First-principles data

La₄GaSb (space group C2/c), neutral vacant gallium site (VGa), supercell of 24 atoms by r2SCAN => avg. 1NN radial relaxation around the defect (+ outward, − inward) 0.010 Å, maximum host-atom displacement 0.179 Å
Ti₂ZrMoC₄ (space group R3m), neutral vacant carbon site (VC) (next to 3 Mo and 3 Zr), supercell of 32 atoms by r2SCAN => avg. 1NN radial relaxation around the defect (+ outward, − inward) 0.077 Å, maximum host-atom displacement 0.123 Å